Simulation summary

rev-vdW-DF2 predicts that InCuCl4 (space group C2/m) has an average electron effective mass of 0.52 m₀.
PET-OMat-S (machine-learned potential) predicts that Ni2Co3Cu (space group Amm2) has a frequency of the lowest Γ-point optical mode (negative values denote imaginary frequencies) of 102.5 cm-1.
LDA predicts that ordered Mg0.5Zn0.5Te (space group P3m1) has a formation energy per atom of -0.52 eV atom⁻¹.
PBEsol predicts that Ni7PdPtMn3 (space group Pmmm) has a largest Pd–ligand distance in the first coordination shell of 2.648 Å.
PBEsol gives FeY2C2 (space group C2/m) (magnetic ordering: ferromagnetic) a formation energy per atom of -0.35 eV atom⁻¹.
TPSS gives Pt3Sc2Mg2 (space group R-3m) a density of states within about 0.2 eV of the Fermi energy of 0.542 states/eV per atom.
TASK gives fluorite-type NpH2 (+2.4% biaxial strain parallel to (001)) (remark: not the ground state) a total magnetic moment per atom of 1.50 μB per atom.
SevenNet-l3i5 (machine-learned potential) gives NiCo4Fe4Mn (space group P4mm) a formation energy per atom of -0.09 eV atom⁻¹.
rSCAN gives TlGeSbBr6 (space group P312) a V/N of 36.3 Å3/atom.
r2SCAN gives ordered ZnS0.75Te0.25 (space group R3m) (2 GPa) a computed band gap of 0.77 eV.
PBEsol gives Zn2Cd5S6Se (space group R3m) (-1% uniaxial deformation along [0001]) a V/N of 23.5 Å3/atom.
HSEsol gives GaMn6Ge (space group P4/mmm) (+1% biaxial strain parallel to (100)) a total magnetic moment per atom of 1.00 μB per atom.
RPA@r2SCAN predicts that SrIn (space group R-3m) (started as CuPt type) has a relative energy vs. the R-3m polymorph of 110.1 meV per atom.
r2SCAN predicts that ordered Mg0.25Cd0.75Se (space group C2/m) has a computed band gap of 0.30 eV.
r2SCAN predicts that Ru2B3 (space group P63/mmc) (+2% biaxial strain in (11-20), no Poisson relaxation) has a density of states within about 0.2 eV of the Fermi energy of 0.208 states/eV per atom, a strain-induced change in total energy of 18.32 meV per atom and an average of the two in-plane principal stresses (tension taken as positive) of 15.13 GPa.
PBEsol+DMFT predicts that Hf3V2O10 (space group R-3m) has a computed band gap of 0.55 eV.